Simulation summary

Within r2SCAN+rVV10, Cd2TeSe (R3m) is found to have an electron mass (in the ab plane) of 0.10 m_e and an electron mass (along c) of 0.10 m_e.